First-principles data

Calculations on Ag_Mg in rubidium magnesium manganese fluoride (Rb2MgMnF6) (P4/mmm, #123) (site fraction 1/4) with r2SCAN+rVV10 (remark: not the ground state) yield a total spin magnetic moment of the cell of 19 Bohr magnetons and a maximum site-projected spin moment of 4.126 Bohr magnetons.